First-principles data

crystal & case & theory & remark & segregation energy at the most stable site, relative to a substitutional site in bulk CuAl$_2$ (negative = favorable segregation) [eV] \\
\hline
Ag substituting for Cu at the (112)[1-10] symmetric tilt grain boundary in θ-CuAl2 & one solute atom per 0.83 nm² & RPBE & not checked against measurements & -0.37 \\